Formula  Space group  Theory  Result
BaCu2SnS4  Ama2, no. 40  r2SCAN+rVV10  volume 23.0 Å3/atom
Y3AgN  Cmcm, no. 63  r2SCAN  E_form -0.87 eV per atom
KMgAsO4  Pna2_1, no. 33  HSE06  theoretical band-gap energy 5.49 eV
FeB2  Pnma, no. 62  r2SCAN  mass per unit volume 6.06 g cm⁻³; decomposition energy (negative if stable) 40 meV/atom; E_coh 5.82 eV per atom